With B2GP-PLYP-D3(BJ)//ωB97X-D3(BJ), we obtain for the reaction ZrClI(g) + e⁻ → ZrI⁻(g) + Cl(g) (remark: not checked against measurements; spin-contaminated) a thermodynamic threshold energy at 0 K of 4.21 eV.
Calculations on dissociative attachment of a free electron to an isolated OsO molecule producing Os and O⁻ with B2GP-PLYP-D3(BJ)//ωB97X-D3(BJ) (remark: not checked against measurements; a ground state's spin is unsure; lacks the spin-orbit correction) yield a thermodynamic threshold energy at 0 K of 3.75 eV.
Calculations on the gas-phase dissociative ionization e⁻ + InF(OH)2 → InF(OH) + OH⁺ + 2 e⁻ with PBE0-D3(BJ)//ωB97X-D3(BJ) (remark: not checked against measurements) yield a thermodynamic threshold energy at 0 K of 16.26 eV.
With PBE0-D3(BJ)//ωB97X-D3(BJ), we obtain for the gas-phase dissociative ionization e⁻ + tBuI → tBu⁺ + I + 2 e⁻ (parent molecule: tert-butyl iodide) a thermodynamic threshold energy at 0 K of 8.94 eV.
Calculations on the gas-phase ion-pair formation e⁻ + tBuF → CH3CFCH3⁺ + CH3⁻ + e⁻ (parent molecule: tert-butyl fluoride) with ωB97M-V//ωB97X-D3(BJ) (remark: not checked against measurements) yield a thermodynamic threshold energy at 0 K of 10.75 eV.
Calculations on the gas-phase dissociative ionization e⁻ + GaMe2(CH2tBu) → GaMe2 + CH2tBu⁺ (rearranged) + 2 e⁻ with ωB97M-V//ωB97X-D3(BJ) (remark: not checked against measurements) yield a thermodynamic threshold energy at 0 K of 9.49 eV.
With ωB97M-V//ωB97X-D3(BJ), we obtain for the gas-phase dissociative ionization e⁻ + Co(O2CH) → Co⁺ + O2CH + 2 e⁻ (remark: not checked against measurements) a thermodynamic threshold energy at 0 K of 11.44 eV.
With ωB97M-V//ωB97X-D3(BJ), we obtain for the gas-phase DI channel e⁻ + NiHBr → 2e⁻ + NiH⁺ + Br (remark: not checked against measurements) a thermodynamic threshold energy at 0 K of 11.33 eV.
With r2SCAN-D4//ωB97X-D3(BJ), we obtain for the gas-phase dissociative electron attachment e⁻ + Si(NMe2)(OH) → Si(NMe2)⁻ + OH (remark: not checked against measurements; a ground state's spin is unsure) a thermodynamic threshold energy at 0 K of 4.67 eV.
Calculations on the electron-attachment-induced fragmentation of an isolated Hf(SH)2 molecule into isomerized Hf(SH)⁻ and SH with PBE0-D3(BJ)//ωB97X-D3(BJ) (remark: not checked against measurements) yield a thermodynamic threshold energy at 0 K of 1.38 eV.
With B2GP-PLYP-D3(BJ)//ωB97X-D3(BJ), we obtain for the dissociative (e,2e) reaction of gas-phase MgClI leading to neutral MgI and the Cl⁺ ion (remark: not checked against measurements) a thermodynamic threshold energy at 0 K of 17.50 eV.
Calculations on the dissociative ionization channel In(allyl)(g) + e⁻ → In(g) + allyl⁺(g) + 2 e⁻ with CCSD(T)//ωB97X-D3(BJ) (remark: not checked against measurements; a structure keeps a stray imaginary mode) yield a thermodynamic threshold energy at 0 K of 10.00 eV.
With B2GP-PLYP-D3(BJ)//ωB97X-D3(BJ), we obtain for the gas-phase dissociative electron attachment e⁻ + IrOF2 → IrF2 + O⁻ (remark: not checked against measurements; includes a large, rough spin-orbit shift) a thermodynamic threshold energy at 0 K of 3.05 eV.
Calculations on the gas-phase dissociative electron attachment e⁻ + RhMe(CO)2 → Rh(CO)2 + CH3⁻ with r2SCAN-D4//ωB97X-D3(BJ) (remark: not checked against measurements) yield a thermodynamic threshold energy at 0 K of 2.32 eV.
With ωB97M-V//ωB97X-D3(BJ), we obtain for the electron-induced heterolytic cleavage SeO3 → SeO2⁺ + O⁻ in the gas phase (remark: not checked against measurements; unsure, as CCSD(T) disagrees) a thermodynamic threshold energy at 0 K of 12.03 eV.
Calculations on the gas-phase dissociative electron attachment e⁻ + InMe2Ph → InMePh⁻ + CH3 with r2SCAN-D4//ωB97X-D3(BJ) (remark: not checked against measurements) yield a thermodynamic threshold energy at 0 K of 0.99 eV.
Calculations on the gas-phase dissociative electron attachment e⁻ + SiCl(NMe2)2 → SiCl(NMe2) + NMe2⁻ with PBE0-D3(BJ)//ωB97X-D3(BJ) (remark: not checked against measurements) yield a thermodynamic threshold energy at 0 K of 1.58 eV.
With PBE0-D3(BJ)//ωB97X-D3(BJ), we obtain for the gas-phase dissociative ionization e⁻ + ZrMeF → ZrMe⁺ + F + 2 e⁻ (remark: not checked against measurements; a ground state's spin is unsure) a thermodynamic threshold energy at 0 K of 12.79 eV.
Calculations on the reaction AlH2(NH2)(g) + e⁻ → AlH2(g) + NH2⁻(g) with r2SCAN-D4//ωB97X-D3(BJ) (remark: not checked against measurements) yield a thermodynamic threshold energy at 0 K of 3.88 eV.
Calculations on the gas-phase dissociative ionization e⁻ + GaMe2(SMe) → GaMe(SMe)⁺ + CH3 + 2 e⁻ with PBE0-D3(BJ)//ωB97X-D3(BJ) (remark: not checked against measurements) yield a thermodynamic threshold energy at 0 K of 9.47 eV.
With CCSD(T)//ωB97X-D3(BJ), we obtain for the loss of O⁻ from PtOCl2 on gas-phase electron attachment to leave neutral PtCl2 (remark: not checked against measurements; a ground state's spin is unsure) a thermodynamic threshold energy at 0 K of 1.10 eV.
With B2GP-PLYP-D3(BJ)//ωB97X-D3(BJ), we obtain for the gas-phase dissociative ionization e⁻ + MnCpF → MnF + Cp⁺ + 2 e⁻ (remark: not checked against measurements) a thermodynamic threshold energy at 0 K of 11.48 eV.
Calculations on dissociative electron capture by Al(OSiH3) to form Al + SiH3O⁻ in the gas phase with ωB97M-V//ωB97X-D3(BJ) (remark: not checked against measurements) yield a thermodynamic threshold energy at 0 K of 2.80 eV.
Calculations on the gas-phase dissociative ionization e⁻ + SiH(OEt)2 → Si(OEt)2⁺ + H + 2 e⁻ with PBE0-D3(BJ)//ωB97X-D3(BJ) (remark: not checked against measurements) yield a thermodynamic threshold energy at 0 K of 9.94 eV.